Simulation summary

1. zinc-blende aluminum arsenide (F-43m, #216), nearest-neighbor H<sub>i</sub>–Te<sub>As</sub> pair, 0 charge state, C_3v configuration: RPBE at r2SCAN's lattice bond length H-Al (at the defect, 64-site cell, one k-point) 1.692 Å